DFT results

Formula, Symmetry, Functional, Result
VSnS4, P3m1, MACE-MPA-0+D3(BJ) (machine-learned potential), lowest optical phonon at the zone centre (negative if imaginary) 11.91 cm⁻¹
trigonal SnSSe, No. 156, PBE+D3(BJ), volume 24.0 Å³/atom